Computed values

Ca8 Co1 Mn8 O32 Si7 (space group Cm)
functional: HSE
remark: the magnetic order is undecided
net spin moment: 0.3 μB per atom

B4 Mn3 W1 (space group Pm)
functional: r²SCAN
enthalpy of formation: -0.4 eV per atom